formula, theory, remark, result
2L-AlSiTe3, r2SCAN+rVV10, this method failed a lab check: work of separation, work of separation 0.25 J/m²
Sc(0001) on a CaMoO4(001) substrate, r2SCAN+rVV10, the interface didn't stay intact; this method failed its lab check, work of separation 3.43 J/m²; work of adhesion (at most twice the metal's surface energy) 3.00 J/m²; contact angle 0 degrees